First-principles data

formula & symmetry & method & B0 [GPa] \\
\hline
ScNi5Ga7 & Imm2, orthorhombic & PBEsol & 143 \\